Computed values

| Formula | Space group | Case | Functional | Result |
|---|---|---|---|---|
| Gd2S3-type yttria | - | (101)-oriented surface, outermost layer Y, subsurface O | DFT-r2SCAN | surface relaxation Δz of the outer Y atoms (relative to the slab center, outward positive) -0.25 Å |
| W2La2O9 | P-1, triclinic | (100)-oriented surface, outermost layer half a layer of O, subsurface half a layer of O and O | DFT-r2SCAN | surface relaxation Δz of the outer O atoms (relative to the slab center, outward positive) -0.09 Å |
| Ga2CaAs2 | R-3m, rhombohedral | (01-12)-oriented surface, outermost layer half a layer of Ca, subsurface Ga | DFT-r2SCAN | surface relaxation Δz of the outer Ca atoms (relative to the slab center, outward positive) -0.42 Å |
| BaMnF4 | Cmc21 | (100) surface, ending in BaMnF4 over BaMnF4 | r2SCAN+U | surface relaxation Δz of the outer Mn atoms (relative to the slab center, outward positive) -0.07 Å; surface relaxation Δz of the outer Ba atoms (relative to the slab center, outward positive) -0.16 Å |
| ordered Ag2Te0.5S2.5 | I4/m, tetragonal | (101)-oriented surface, outermost layer half a layer of S, subsurface Ag, S and Ag | DFT-r2SCAN | surface relaxation Δz of the outer S atoms (relative to the slab center, outward positive) -0.08 Å |
| calcite calcium carbonate | R-3c, rhombohedral | (10-11)-oriented surface, outermost layer half a layer of CaO2, subsurface CO | DFT-r2SCAN | surface relaxation Δz of the outer Ca atoms (relative to the slab center, outward positive) -0.39 Å |
| vanadyl molybdate | P4/n, tetragonal | (001)-oriented surface, outermost layer O, subsurface V and 4 O | r2SCAN+rVV10 | surface relaxation Δz of the outer O atoms (relative to the slab center, outward positive) 0.07 Å |
| double perovskite barium indium niobate | - | (111)-oriented surface, outermost layer half a layer of In, subsurface BaO3 | DFT-r2SCAN | surface relaxation Δz of the outer In atoms (relative to the slab center, outward positive) -0.41 Å |
| Sr2V3O8 | C2/m | (110) surface, ending in O over O and SrV | r2SCAN+U | surface relaxation Δz of the outer O atoms (relative to the slab center, outward positive) -0.09 Å |
| ordered MgTe0.2Se0.8 | I-4m2, tetragonal | (100)-oriented surface, outermost layer Mg5TeSe4, subsurface Mg5TeSe4 | r2SCAN+rVV10 | surface relaxation Δz of the outer Se atoms (relative to the slab center, outward positive) 0.08 Å; surface relaxation Δz of the outer Te atoms (relative to the slab center, outward positive) 0.40 Å |
| VNb2Se4 | C2/m, monoclinic | (20-1)-oriented surface, outermost layer Se, subsurface Se and Nb | DFT-r2SCAN | surface relaxation Δz of the outer Se atoms (relative to the slab center, outward positive) 0.01 Å |
| wolframite-type GaTaO4 | P2/c | (111) surface, ending in O over O and O | DFT-r2SCAN | surface relaxation Δz of the outer O atoms (relative to the slab center, outward positive) -0.07 Å |
| UAgCsTe3 | Cmcm, orthorhombic | (010)-oriented surface, outermost layer half a layer of Cs, subsurface 2 Te | r2SCAN+rVV10 | surface relaxation Δz of the outer Cs atoms (relative to the slab center, outward positive) -0.31 Å |
| CrScY2S6 | P21/c, monoclinic | (111)-oriented surface, outermost layer S, subsurface 3 S | DFT-r2SCAN | surface relaxation Δz of the outer S atoms (relative to the slab center, outward positive) -0.10 Å |
| T′-PdLa2O4 | I4/mmm, tetragonal | (101)-oriented surface, outermost layer half a layer of PdO, subsurface O | DFT-r2SCAN | surface relaxation Δz of the outer Pd atoms (relative to the slab center, outward positive) -0.16 Å; surface relaxation Δz of the outer O atoms (relative to the slab center, outward positive) -0.01 Å |
| Ni2ZrSn | Fm-3m | (100) surface, ending in half a plane of Ni over ZrSn | DFT-r2SCAN | surface relaxation Δz of the outer Ni atoms (relative to the slab center, outward positive) -0.36 Å |